DFT results

| crystal | case | method | remark | result |
|---|---|---|---|---|
| tetragonal P42/nmc phase of ZrO2 with 6.25% Ce on cation sites, the dopants filling neighbouring cation planes one after another, planes normal to the polar phase's c axis | stress-free, Zr30Ce2O64 cell | r²SCAN | the same calculation in r2SCAN+rVV10 missed its lab check | energy referenced to the polar Pca21 structure 18.5 meV per formula unit |
| the gas-phase reaction MoH2Cp2 + Si(OH)(OSiH3)3 → MoH(OSi(OSiH3)3)Cp2 + H2 | second reactant: a molecular model of a lone silanol; surface modeled: silica | ωB97M-V//ωB97X-D3(BJ) | - | transmission coefficient κ (Eckart tunneling, highest TS, 100 °C) 1.3; transmission coefficient κ (Eckart tunneling, highest TS, 200 °C) 1.2; transmission coefficient κ (Eckart tunneling, highest TS, 300 °C) 1.1; transmission coefficient κ (Eckart tunneling, highest TS, 400 °C) 1.1 |